DFT results

121Sb Mössbauer spectroscopy of Hf2Pd9Sb (P4/mmm, tetragonal) was studied in r2SCAN, where its isomer shift against InSb (Sb) equals 0.70 mm/s, its quadrupole coupling (Sb) equals -2.53 mm/s, its field gradient Vzz (Sb) equals 5.76 ×10²¹ V/m² and its field gradient's asymmetry (Sb) equals 0.00. Fe2SnBr8 (C2/m) was studied in r2SCAN+U+rVV10, where its electron density of states mass equals 11 m_e, its effective density of conduction states at 300 K equals 9.2e+20 per cm³, its distance to the next conduction band of its spin equals 0.14 eV, its hole mass equals 2.3 m_e, its hole density of states mass equals 3.0 m_e and its effective density of valence states at 300 K equals 1.3e+20 per cm³. 121Sb Mössbauer spectroscopy of Zr2CSb (R-3m, rhombohedral) was studied in r2SCAN, where its isomer shift against InSb (Sb) equals 0.20 mm/s, its quadrupole coupling (Sb) equals 9.43 mm/s, its field gradient Vzz (Sb) equals -21.5 ×10²¹ V/m² and its field gradient's asymmetry (Sb) equals 0.00. Within r2SCAN, SrSc2Pt2 (I4/mmm, tetragonal) is found to have a states at the Fermi level of 0.56 per eV per atom.